Computed values

Task: estimate the PET-OMat-S (machine-learned potential) result for YSc2In2N5 [R3m].
Answer: ΔEf -1.0 eV per atom

Task: estimate the PBE+D3(BJ) result for monoclinic In4Ga2Se3S3 [Cm].
Answer: ΔEf -0.5 eV per atom

Q: What does MS2 give for Cs2PbO3 [Cmcm] (remark: doubtful: it includes the strain energy of another functional's geometry)?
A: The ΔEf is -1.3 eV per atom.

Task: estimate the DFT (LDA) result for orthorhombic Cs3KAg4O4 [Imm2].
Answer: ΔEf -0.9 eV per atom

Q: What does MACE-MPA-0 (machine-learned potential) give for Mg2CdZnO4 [P4mm]?
A: The ΔEf is -2.0 eV per atom.

Q: What does DFT (PBE) give for tetragonal K2Li2HfTiN4 [I-42m]?
A: The ΔEf is -0.9 eV per atom.

Q: What does DFT (PBEsol) give for C14 CaMg2?
A: The ΔEf is -0.1 eV per atom.
Experimentally, CaMg2 (P63/mmc) has a formation enthalpy of -0.14 eV/atom (298 K).

Task: estimate the SevenNet-l3i5 (machine-learned potential) result for tetragonal PtCo3Al4 [P4/mmm].
Answer: ΔEf -0.7 eV per atom

Task: estimate the DFT (LDA) result for tetragonal Cu2HgI4 (remark: doubtful: it includes the strain energy of another functional's geometry).
Answer: ΔEf -0.5 eV per atom

Q: What does PET-MAD-S 1.6+D3(BJ) (machine-learned potential) give for a sheet of BiSbTe3 [Cm] (1 layer)?
A: The ΔEf is -0.2 eV per atom.

Task: estimate the SevenNet-0 (machine-learned potential) result for FeB-type HfSi.
Answer: ΔEf -0.8 eV per atom
Experiment gives it a formation enthalpy of -34 kcal/mol (298 K, listed as formation energy).

Task: estimate the DFT (PBEsol) result for tetragonal Mn2CoNi [P4/mmm].
Answer: ΔEf 0.0 eV per atom

Task: estimate the PET-MAD-S 1.6 (machine-learned potential) result for Hg3ZnSe2TeS [Pm].
Answer: ΔEf -0.3 eV per atom

Q: What does DFT (LDA) give for orthorhombic MnFeCoNi [Pmm2] (remark: doubtful: it includes the strain energy of another functional's geometry)?
A: The ΔEf is 0.0 eV per atom.

Q: What does PET-MAD-S 1.6 (machine-learned potential) give for tetragonal WGe2 [I4/mmm]?
A: The ΔEf is 0.1 eV per atom.

Q: What does SCAN give for B4PN3 [P-43m]?
A: The ΔEf is -0.7 eV per atom.